DFT results

Q: What does GGA-PBEsol give for grain boundary diffusion of Zn along the Σ5 (210)[001] symmetric tilt grain boundary in fcc Cu (remark: the same calculation in r2SCAN missed its lab check)?
A: The activation energy including any defect formation (along [1-20]) is 0.84 eV.